compound; symmetry; case; method; result
Cu3Pt; Pm-3m; -; DFT (r2SCAN); "density of states within about 0.2 eV of the Fermi energy 0.427 states/eV per atom; polarization-averaged intraband plasma energy 6.822 eV; direction-averaged ρλ 8.738 10⁻¹⁶ Ω m²"
Si2CGe; P-4m2; -; MS-PBEl; density of states within about 0.2 eV of the Fermi energy 0.138 states/eV per atom
BaMgAu; P4/nmm; -; DFT (r2SCAN); density of states within about 0.2 eV of the Fermi energy 0.699 states/eV per atom
niobium arsenide; P4/nmm; at the lattice parameters of HfAs; DFT (LDA); "density of states within about 0.2 eV of the Fermi energy 0.793 states/eV per atom; ⟨vF⟩ 4.242 10⁵ m/s"
ordered Ga0.25Al0.75; Cmmm; -; DFT (LDA); density of states within about 0.2 eV of the Fermi energy 0.387 states/eV per atom
V2C; R-3m; -; GAM; "density of states within about 0.2 eV of the Fermi energy 0.943 states/eV per atom; ⟨vF⟩ 2.233 10⁵ m/s; polarization-averaged intraband plasma energy 3.405 eV; Drude plasma frequency for light polarized in the basal plane 3.244 eV; bare c-axis plasma frequency ωp,c 3.707 eV; direction-averaged ρλ 10.13 10⁻¹⁶ Ω m²"
Zr2NiSi; P21/m; -; BLYP; density of states within about 0.2 eV of the Fermi energy 1.029 states/eV per atom
Co2HfSi2; I4/mmm; +3% biaxial strain in the (100) plane; hybrid DFT (HSE06); "density of states within about 0.2 eV of the Fermi energy 0.297 states/eV per atom; strain energy 26.78 meV/atom; mean in-plane stress σ∥ (positive = tensile) 10.70 GPa"